Task: estimate the r2SCAN meta-GGA result for rhombohedral As₃Ga₄InP₂ in R3m, No. 160 (-1.2% equibiaxial strain in (0001)).
Answer: E(ε) − E(0) 3.543 meV/atom and mean biaxial stress (tension positive) -2.114 GPa

Task: estimate the DFT (PBEsol) result for KClF6 in R-3 (+2.25% uniaxial strain along [11-20]).
Answer: E(ε) − E(0) 0.281 meV/atom and tension-positive uniaxial stress 0.283 GPa

Q: What does PET-OMAD-S (machine-learned potential) give for monoclinic AlCu₄GaS₆ in Cm, No. 8 (+2.4% equibiaxial strain in (001))?
A: The E(ε) − E(0) is 9.294 meV/atom and the mean biaxial stress (tension positive) is 3.435 GPa.

Task: estimate the DFT (PBEsol) result for MgO in P42/mnm (-1.5% uniaxial strain along [110], other dimensions held).
Answer: E(ε) − E(0) 1.670 meV/atom and tension-positive uniaxial stress -2.747 GPa

Task: estimate the r2SCAN meta-GGA result for SrMg2Ti2O7 in Imm2 (-2% uniaxial strain along [100]).
Answer: E(ε) − E(0) 3.374 meV/atom and tension-positive uniaxial stress -4.771 GPa

Task: estimate the WC result for Ruddlesden-Popper Ba2ZrO4 in I4/mmm (+6.75% shear strain between [110] and [001]).
Answer: E(ε) − E(0) 11.46 meV/atom and shear stress σ_s 3.286 GPa

Q: What does DFT (PBEsol) give for triclinic CdSSe₂TeZn₃ in P1, No. 1 (-0.8% axial strain in the [001] direction)?
A: The E(ε) − E(0) is 0.320 meV/atom and the tension-positive uniaxial stress is -0.529 GPa.

Q: What does r2SCAN meta-GGA give for rhombohedral Si₃Sn in R-3m, No. 166 (+3% equibiaxial strain in (0001))?
A: The E(ε) − E(0) is 22.11 meV/atom and the mean biaxial stress (tension positive) is 4.749 GPa.